- (101) face of α-cristobalite (SiO2) bearing 4.9 single silanols (≡Si–OH) per square nanometre, reaction O-GaEt2* + N2O → O-GaEt(OEt)* + N2 (oxidant's insertion; following O-H* + GaEt3 → O-GaEt2* + C2H6; the grafted Ga is bonded to one O and one OH of the surface), 1.63 nm² cell: r²SCAN+rVV10 slab HOMO energy vs. vacuum after reaction (any gas-phase product removed) -6.54 eV, lowest unoccupied orbital energy of the slab on the vacuum scale after the step, once any gaseous product has left -1.31 eV, μ_after − μ_before for the surface in this step (per cell, outward component, without any gaseous product) 0.19 e Å